Computed values

With PBEsol, we obtain for wurtzite AlN alloyed with Ca and Hf at 16.7% and 16.7% of the cation sites, respectively (film orientation (0001), biaxial strain -3%, one Al32Ca8Hf8N48 SQS, switching path: uniform, via layered hexagonal) (remark: not checked against measurements) an energy of the reversed state relative to the start, with the dopants left in place of -13.5 meV per formula unit and a spontaneous polarization (half the charge switched along c) of 128.7 μC/cm². Calculations on Cl bound to the N vacancy in TiAlN2 in I4_1/amd with PBEsol on rescaled r²SCAN geometries (remark: not checked against measurements; the small cell strains the interstitial, raising its energy) yield a log10 of the vacancies per host atom needed to trap half of the Cl (100 °C) of -81.4, a log10 of the vacancies per host atom needed to trap half of the Cl (400 °C) of -44.9 and a log10 of the vacancies per host atom needed to trap half of the Cl (800 °C) of -28.0. With binary-encounter-Bethe (BEB) theory on G0W0 levels//ωB97X-D3(BJ), we obtain for gaseous MoCl4(OH) (name: tetrachloro(hydroxo)molybdenum) (remark: not checked against measurements) an electron-impact ionization rate coefficient (Maxwellian electrons, kT = 2 eV) of 4e-16 m³/s, an electron-impact ionization rate coefficient (Maxwellian electrons, kT = 3 eV) of 3.8e-15 m³/s, an electron-impact ionization rate coefficient (Maxwellian electrons, kT = 5 eV) of 2.7e-14 m³/s and an electron-impact ionization rate coefficient (Maxwellian electrons, kT = 10 eV) of 1.4e-13 m³/s. Calculations on a Cl atom (in Cl2Ti; bonded to Ti, and to Zn of the surface) of the adsorbed product of the step TiCl3* → TiCl2* + Cl* (earlier: TiCl4 dissociates at its bond to Cl) on bare wurtzite ZnO(10-10) (coverage 0.75 per nm²) with HSE06 ΔSCF on r²SCAN+rVV10 geometries (remark: its lab check passed, but had no case like this; the product may have lower forms) yield a core-level Cl 2p3/2 binding energy (from the vacuum level of the adsorbate-free surface, calibrated to one measured line) of 203.85 eV. With optB88-vdW//rev-vdW-DF2, we obtain for adsorbed cyclo-C(CH3)(SiH3)CHCHCHCH on the Si-terminated (210) surface of HfSi (indexed with b < c < a) (remark: the same calculation in rev-vdW-DF2 missed its lab check) an adsorption energy (negative if bound) of -1.93 eV and a formation energy (against CH4(g), SiH4(g) and H2(g)) of 4.65 eV. Calculations on tetragonal (P42/nmc) HfO2:Na with Na at a cation-site fraction of 6.25% and compensating V_O at an O-site fraction of 4.69% (unstressed, disorder represented by a single Hf30Na2O61 quasirandom cell) with HSE06 (remark: not checked against measurements; the tetragonal cell is distorted, and is tetragonal only on average) yield a shortest edge of the pseudocubic cell of 5.091 Å, a middle edge of the pseudocubic cell of 5.099 Å and a longest edge of the pseudocubic cell of 5.131 Å. Calculations on the recoil ejection of HfF from the surface of hydroxylated monoclinic HfO2(001), with 7.6 bridging OH per nm², then modified (added HF: 5.7 per nm²) (HfF given 13.02 eV along the outward surface normal as one unit, bound by 5 Hf-O and 1 Hf-F bonds, Hf 1.93 Å beneath the top atom, 1.06 nm² cell, T = 0 K, one MD run, leaving fragment counted as the kicked atoms and any ligands that stayed on them, without those that detached) with r²SCAN molecular dynamics (remark: may be off, as the trajectory didn't conserve energy well) yield a kinetic energy of the departing fragment along the normal (at 14.8 fs) of 11.10 eV, a kinetic energy of the departing fragment along the normal (at 31.3 fs) of 8.41 eV, a kinetic energy of the departing fragment along the normal (at 50.8 fs) of 5.97 eV, a kinetic energy of the departing fragment along the normal (at 73.3 fs) of 3.79 eV, a kinetic energy of the departing fragment along the normal (at 103.3 fs) of 1.87 eV and a kinetic energy of the departing fragment along the normal (at 148.3 fs) of 0.98 eV. Calculations on a surface Co atom (bonded to 9 Co, and to C of the adsorbate; level with the adsorbate-free surface's top heavy atom) beside intact adsorbed RuCp2 on clean (0001) surface of cobalt (adsorbate coverage of 1.19 per nm²) with r²SCAN+rVV10 (remark: partly dissociated, with a bond stretched by over 18%; at best metastable, as a reacted form is lower) yield a shortest bond length Co-Co of 2.39 Å, a longest bond length Co-Co of 2.51 Å and a bond length Co-C (to the adsorbate) of 2.29 Å.